First-principles data

Calculations on ScPd$_{6}$Ga$_{2}$ (C2/m, monoclinic) with PET-OMat-S (machine-learned potential) yield a shear modulus (Hill average) of 20.81 GPa, a Young's modulus (Hill average) of 59.41 GPa, a Poisson's ratio (Hill average) of 0.427, a longitudinal speed of sound in a polycrystal of 4.123 km/s, a transverse speed of sound in a polycrystal of 1.469 km/s and an elastic Debye temperature of 198.3 K.

With PET-OMat-S (machine-learned potential), we obtain for Fe$_{2}$Pd$_{2}$Ni$_{5}$ (C2/m, monoclinic) a shear modulus (Hill average) of 73.71 GPa, a Young's modulus (Hill average) of 193.9 GPa, a highest zone-centre vibration of the computed cell of 258.1 cm⁻¹, a Poisson's ratio (Hill average) of 0.316, a longitudinal speed of sound in a polycrystal of 5.393 km/s and a transverse speed of sound in a polycrystal of 2.799 km/s.

Calculations on Nb$_{6}$Cr$_{2}$Sn (Imm2, orthorhombic) with PET-OMat-S (machine-learned potential) yield a shear modulus (Hill average) of 37.19 GPa, a Young's modulus (Hill average) of 103.4 GPa, a highest zone-centre vibration of the computed cell of 240.2 cm⁻¹, an energy of mixing from Nb8Sn and Cr8Sn in the I4/mmm structure of 19.96 meV/atom, a Poisson's ratio (Hill average) of 0.391 and a longitudinal speed of sound in a polycrystal of 4.983 km/s.

Calculations on VIr2Te3Se3 (Cm) with SevenNet-0 (machine-learned potential) yield a shear modulus (Hill average) of 21.76 GPa, a Young's modulus (Hill average) of 58.78 GPa, a highest zone-centre vibration of the computed cell of 212.7 cm⁻¹, an energy of mixing from VIr2Te6 and VIr2Se6 in the C2/m structure of 8.055 meV/atom, a Poisson's ratio (Hill average) of 0.351 and a longitudinal speed of sound in a polycrystal of 3.314 km/s.

With PET-MAD-S 1.6 (machine-learned potential), we obtain for Mg$_{2}$Cd$_{3}$STe$_{4}$ (R3m, rhombohedral) a shear modulus (Hill average) of 13.25 GPa, a Young's modulus (Hill average) of 35.82 GPa, an elastic constant C11 of 61.06 GPa, an elastic constant C12 of 30.19 GPa, an elastic constant C13 of 27.14 GPa and an elastic constant C33 of 71.12 GPa.

Calculations on BaAl$_{4}$O$_{7}$ (C2/c, monoclinic) with PBEsol yield a shear modulus (Hill average) of 46.87 GPa, a Young's modulus (Hill average) of 122.4 GPa and a Poisson's ratio (Hill average) of 0.305.

Calculations on V$_{2}$FeS$_{4}$ (Pm, monoclinic) with PET-OMat-S (machine-learned potential) yield a shear modulus (Hill average) of 39.34 GPa, a Young's modulus (Hill average) of 97.39 GPa, a highest zone-centre vibration of the computed cell of 411.8 cm⁻¹, an energy of mixing from V3S4 and Fe3S4 in the P63/m structure of -5.456 meV/atom, a Poisson's ratio (Hill average) of 0.238 and a longitudinal speed of sound in a polycrystal of 5.246 km/s.

Calculations on Sc$_{4}$PdNi$_{3}$ (R-3m, rhombohedral) with PET-OMat-S (machine-learned potential) yield a shear modulus (Hill average) of 36.51 GPa, a Young's modulus (Hill average) of 98.21 GPa, an elastic constant C11 of 158.9 GPa, an elastic constant C12 of 83.20 GPa, an elastic constant C13 of 75.80 GPa and an elastic constant C33 of 162.9 GPa.